First-principles data

Calculations on a surface O atom (bonded to 3 La, and to Zr of the adsorbate; 0.3 Å below the adsorbate-free surface's top heavy atom) beside the adsorbed product of the step O-Zr(NEtMe)3* + H2O → O-Zr(NEtMe)2(OH)* + HNEtMe (earlier: Zr(NEtMe)4 binds at O-H and loses NEtMe as HNEtMe) on hydroxylated (0001) surface of hexagonal La2O3 with 10.0 OH groups per nm² (coverage 0.83 per nm²) with HSE06 ΔSCF on r2SCAN+rVV10 geometries (remark: its lab check passed, but had no case like this; one of several forms of this termination; the surface is metastable, as it has a lower form; the product may have lower forms; a little less sure, as it converged slowly) yield a binding energy Eb of the oxygen 1s level with respect to the vacuum level of the surface without adsorbates (calibrated to one measured line) of 533.12 eV.

With r2SCAN ΔSCF on r2SCAN+rVV10 geometries, we obtain for a surface O atom (bonded to 3 Hf, and to Al of the adsorbate; 1.1 Å below the adsorbate-free surface's top heavy atom) beside intact adsorbed AlMeCl2 on hydroxylated monoclinic HfO2 (-111) facet with 2.3 terminal OH and 2.3 μ-OH groups per nm² (coverage 0.76 per nm²) (remark: its lab check passed, but had no case like this; a bond of the surface opens) a binding energy Eb of the oxygen 1s level with respect to the vacuum level of the surface without adsorbates (calibrated to one measured line) of 535.42 eV, an oxygen 1s core-electron binding energy shift (ΔCEBE) from the same level in the substrate of 0.21 eV, an initial-state contribution to the substrate-referenced oxygen 1s binding-energy shift of -0.02 eV and an O 1s XPS shift due to final-state effects, measured from the substrate's own peak of 0.23 eV.

With r2SCAN ΔSCF on r2SCAN+rVV10 geometries, we obtain for a surface O atom (bonded to Si, and to Ni of the adsorbate; 0.2 Å below the adsorbate-free surface's top heavy atom) beside the adsorbed product of the step O-Ni(acac)* + N2H4 → O-Ni(NHNH2)* + Hacac (earlier: Ni(acac)2 binds at O-H and loses acac as Hacac) on α-cristobalite SiO2(101) with 4.9 single silanols per nm² (coverage 0.61 per nm²) (remark: its lab check passed, but had no case like this; the product may have lower forms) a binding energy Eb of the oxygen 1s level with respect to the vacuum level of the surface without adsorbates (calibrated to one measured line) of 535.73 eV, an oxygen 1s core-electron binding energy shift (ΔCEBE) from the same level in the substrate of -2.24 eV, an initial-state contribution to the substrate-referenced oxygen 1s binding-energy shift of -1.68 eV and an O 1s XPS shift due to final-state effects, measured from the substrate's own peak of -0.56 eV.

Calculations on a surface O atom (bonded to 3 Zr, and to S of the adsorbate; 0.7 Å below the adsorbate-free surface's top heavy atom) beside reacted SOCl2 (split into OS (on O and Zr), HCl (with H from the slab, on Zr) and Cl (on Zr)) on hydroxylated monoclinic ZrO2 (-111) facet with 4.5 μ-OH groups per nm² (coverage 0.75 per nm²) with HSE06 ΔSCF on r2SCAN+rVV10 geometries (remark: its lab check passed, but had no case like this; other products may be lower) yield a binding energy Eb of the oxygen 1s level with respect to the vacuum level of the surface without adsorbates (calibrated to one measured line) of 536.72 eV and an oxygen 1s core-electron binding energy shift (ΔCEBE) from the same level in the substrate of 2.09 eV.

Calculations on a surface O atom (bonded to Zn, and to Ga of the adsorbate; accepting an H bond from O; 0.6 Å above the adsorbate-free surface's top heavy atom) beside the adsorbed product of the step O-Ga(NMe2)2* + H2O → O-Ga(NMe2)(OH)* + HNMe2 (earlier: Ga(NMe2)3 monomer binds at O-H and loses NMe2 as HNMe2) on (0001) face of wurtzite-structure ZnO after hydroxylation, carrying 5.6 OH bridges per nm² (coverage 0.92 per nm²) with HSE06 ΔSCF on r2SCAN+rVV10 geometries (remark: its lab check passed, but had no case like this; the slab has an unscreened polarization field; the slab's own field lowers the top's lines by roughly 0.2 eV against the substrate's; the product may have lower forms) yield a binding energy Eb of the oxygen 1s level with respect to the vacuum level of the surface without adsorbates (calibrated to one measured line) of 532.00 eV and an oxygen 1s core-electron binding energy shift (ΔCEBE) from the same level in the substrate of -1.11 eV.

With r2SCAN ΔSCF on r2SCAN+rVV10 geometries, we obtain for a surface O atom (bonded to 2 H; accepting an H bond from O, donating an H bond to F, donating an H bond to O; 0.2 Å above the adsorbate-free surface's top heavy atom) beside reacted HF (split into F (on Al) and H2O (with OH from the slab, with no bond to the surface)) on hydroxylated (0001) surface of α-Al2O3 with OH coverages of 5.1 nm⁻² (terminal) and 5.1 nm⁻² (bridging) (coverage 0.73 per nm²) (remark: its lab check passed, but had no case like this; other products may be lower) a binding energy Eb of the oxygen 1s level with respect to the vacuum level of the surface without adsorbates (calibrated to one measured line) of 538.59 eV, an oxygen 1s core-electron binding energy shift (ΔCEBE) from the same level in the substrate of 2.07 eV, an initial-state contribution to the substrate-referenced oxygen 1s binding-energy shift of 0.78 eV and an O 1s XPS shift due to final-state effects, measured from the substrate's own peak of 1.29 eV.